DFT results

Dy6Ni2Sn in Immm
functional: r2SCAN, from the optical spectrum
Drude plasma frequency: 1.73 eV

Mo6Fe7 mu phase
functional: r2SCAN, from the optical spectrum
Drude plasma frequency: 2.04 eV

Pd3Se2 in R32
functional: r2SCAN, from the optical spectrum
Drude plasma frequency: 3.42 eV

HgPb2Sb2 in R-3m
functional: r2SCAN+rVV10, from the optical spectrum
Drude plasma frequency: 8.05 eV

Hf2NbIn in Cmcm
functional: r2SCAN+rVV10, from the optical spectrum
Drude plasma frequency: 2.95 eV

La3IrSn in Pnma
functional: r2SCAN, from the optical spectrum
Drude plasma frequency: 1.59 eV

Hg8In in I4/mmm
functional: r2SCAN, from the optical spectrum
Drude plasma frequency: 6.85 eV

Zr6CuBi2 in P-62m
functional: r2SCAN, from the optical spectrum
Drude plasma frequency: 2.76 eV

rock-salt tantalum(III) nitride
functional: r2SCAN, from the optical spectrum
Drude plasma frequency: 10.99 eV

PrSbTe in P4/nmm, wavelength: 633, thickness: 10
functional: r2SCAN, from the optical spectrum
Drude plasma frequency: 4.17 eV

Ta2NbMoTe8 in Imm2
functional: r2SCAN, from the optical spectrum
Drude plasma frequency: 2.17 eV

Ni8Ge2B3 in Pmmn
functional: r2SCAN+rVV10, from the optical spectrum
Drude plasma frequency: 2.85 eV

La2Co2Cl in P-6m2
functional: r2SCAN, from the optical spectrum
Drude plasma frequency: 2.16 eV

Ti3Si in P4_2/n, wavelength: 555, thickness: 10
functional: PBEsol, from the optical spectrum
Drude plasma frequency: 1.48 eV

Zr5In4 in P6_3/mcm, wavelength: 1550, thickness: 10
functional: PBEsol, from the optical spectrum
Drude plasma frequency: 2.72 eV

Sc4CSb2 in I4/mmm, wavelength: 633, thickness: 10
functional: PBEsol, from the optical spectrum
Drude plasma frequency: 2.82 eV